DFT results

Within DFT-r2SCAN, Zn3Hg2S2Te3 (R3m) (-1.5% uniaxial strain along [1-100]) is found to have an energy relative to the unstrained cell of 0.978 meV/atom and a uniaxial stress, positive in tension of -0.775 GPa.
Fe2WCSn (P4/mmm) (-1% biaxial strain in the (001) plane) was studied in PET-OMat-S (machine-learned potential), where its energy relative to the unstrained cell equals 2.945 meV/atom and its mean in-plane stress, positive in tension equals -3.564 GPa.